First-principles data

Task: estimate the PET-OMAD-S (machine-learned potential) result for HgCdMgS3 [P3m1, No. 156] (remark: without LO-TO splitting).
Answer: highest phonon wavenumber at q = 0 (without LO–TO splitting) 344 cm^-1

Q: What does SevenNet-l3i5 (machine-learned potential) give for CoHfB2 [I-4m2, No. 119] (remark: doubtful: it relaxed to a cell whose proportions differ from the given one's by over 8%; without LO-TO splitting)?
A: The highest phonon wavenumber at q = 0 (without LO–TO splitting) is 874 cm^-1.

Q: What does MACE-MPA-0 (machine-learned potential) give for CoPtFe3 [P4mm, No. 99] (remark: without LO-TO splitting)?
A: The highest phonon wavenumber at q = 0 (without LO–TO splitting) is 253 cm^-1.

Task: estimate the MACE-MPA-0 (machine-learned potential) result for Fe2BiScO6 [R3, No. 146] (remark: not the ground state; without LO-TO splitting).
Answer: highest phonon wavenumber at q = 0 (without LO–TO splitting) 569 cm^-1